DFT results

According to r²SCAN, intermetallic Zr2RuRh (space group No. 123) has an ε2 at 0.5 eV excluding the intraband (Drude) term of 72, an ε2 at 0.75 eV excluding the intraband (Drude) term of 45, an ε2 at 1 eV excluding the intraband (Drude) term of 22, an ε2 at 1.25 eV excluding the intraband (Drude) term of 20, an ε2 at 1.5 eV excluding the intraband (Drude) term of 20 and an ε2 at 2 eV excluding the intraband (Drude) term of 15.
At the r²SCAN level, Pt2Cu (space group Cmcm) shows an ε2 at 3 eV excluding the intraband (Drude) term of 12 and an ε2 at 5 eV excluding the intraband (Drude) term of 4.9.
At the r²SCAN level, intermetallic TiNi4Ir (space group No. 216) shows an ε2 at 3 eV excluding the intraband (Drude) term of 23 and an ε2 at 5 eV excluding the intraband (Drude) term of 6.7.
According to r²SCAN, sodium iridium boride (NaIr3B2) (space group No. 191) has an ε2 at 3 eV excluding the intraband (Drude) term of 10 and an ε2 at 5 eV excluding the intraband (Drude) term of 8.1.
At the r²SCAN+rVV10 level, barium tantalum phosphide (BaTaP) (space group No. 129) shows an ε2 at 0.5 eV excluding the intraband (Drude) term of 37, an ε2 at 0.75 eV excluding the intraband (Drude) term of 26, an ε2 at 1 eV excluding the intraband (Drude) term of 12, an ε2 at 1.25 eV excluding the intraband (Drude) term of 9.2, an ε2 at 1.5 eV excluding the intraband (Drude) term of 8.4 and an ε2 at 2 eV excluding the intraband (Drude) term of 7.4.
At the r²SCAN level, intermetallic V5Ru2 (space group No. 12) shows an ε2 at 0.5 eV excluding the intraband (Drude) term of 73, an ε2 at 0.75 eV excluding the intraband (Drude) term of 53, an ε2 at 1 eV excluding the intraband (Drude) term of 44, an ε2 at 1.25 eV excluding the intraband (Drude) term of 40, an ε2 at 1.5 eV excluding the intraband (Drude) term of 37 and an ε2 at 2 eV excluding the intraband (Drude) term of 34.
At the r²SCAN level, intermetallic Ag4In3Sn (space group No. 25) shows an ε2 at 0.5 eV excluding the intraband (Drude) term of 136, an ε2 at 0.75 eV excluding the intraband (Drude) term of 80, an ε2 at 1 eV excluding the intraband (Drude) term of 57, an ε2 at 1.25 eV excluding the intraband (Drude) term of 37, an ε2 at 1.5 eV excluding the intraband (Drude) term of 31 and an ε2 at 2 eV excluding the intraband (Drude) term of 22.
According to r²SCAN, intermetallic TaAu5 (space group No. 123) has an ε2 at 3 eV excluding the intraband (Drude) term of 12 and an ε2 at 5 eV excluding the intraband (Drude) term of 5.5.
At the r²SCAN level, Sr2Au9Bi (space group R-3m) shows an ε2 at 3 eV excluding the intraband (Drude) term of 8.6 and an ε2 at 5 eV excluding the intraband (Drude) term of 5.5.
At the r²SCAN level, calcium palladium silicide (Ca2PdSi3) (space group No. 69) shows an ε2 at 0.5 eV excluding the intraband (Drude) term of 47, an ε2 at 0.75 eV excluding the intraband (Drude) term of 23, an ε2 at 1 eV excluding the intraband (Drude) term of 11, an ε2 at 1.25 eV excluding the intraband (Drude) term of 8.8, an ε2 at 1.5 eV excluding the intraband (Drude) term of 9.1 and an ε2 at 2 eV excluding the intraband (Drude) term of 13.
According to r²SCAN, intermetallic Zr2FeCo (space group No. 123) has an ε2 at 0.5 eV excluding the intraband (Drude) term of 22, an ε2 at 0.75 eV excluding the intraband (Drude) term of 17, an ε2 at 1 eV excluding the intraband (Drude) term of 15, an ε2 at 1.25 eV excluding the intraband (Drude) term of 16, an ε2 at 1.5 eV excluding the intraband (Drude) term of 19 and an ε2 at 2 eV excluding the intraband (Drude) term of 21.
At the r²SCAN level, lutetium manganese germanide (LuMn6Ge6) (space group No. 191) shows an ε2 at 3 eV excluding the intraband (Drude) term of 17 and an ε2 at 5 eV excluding the intraband (Drude) term of 13.